DFT results

At the r²SCAN level, MgZn7Se8 in F-43m shows a mean on site force constant (Mg) of 114 N/m, a mean on site force constant (Zn) of 96 N/m and a mean on site force constant (Se) of 136 N/m. At the r²SCAN+rVV10 level, orthorhombic Rb2CuTaSe4 in Fddd shows a vibrational free energy (50 K) of 21 meV/atom, a vibrational free energy (100 K) of 14 meV/atom, a vibrational free energy (200 K) of -15 meV/atom, a vibrational free energy (298 K) of -55 meV/atom, a vibrational free energy (600 K) of -222 meV/atom and a vibrational free energy (1000 K) of -502 meV/atom. According to r²SCAN+U, rhombohedral ZnFeTi(PO4)3 in R3c has a rms displacement at 298 K (P, c) of 0.077 Å, a rms displacement at 298 K (P, perpendicular to c) of 0.064 Å, a rms displacement at 298 K (O, c) of 0.099 Å and a rms displacement at 298 K (O, perpendicular to c) of 0.098 Å. According to r²SCAN + SOC, free carriers (electrons) in tetragonal Na4OBr2 in I4/mmm has a Seebeck coefficient at 600 K (doping 1e+18 per cm³) of -445 μV/K, a Seebeck coefficient at 600 K (doping 1e+19 per cm³) of -252 μV/K and a Seebeck coefficient at 600 K (doping 1e+20 per cm³) of -92 μV/K.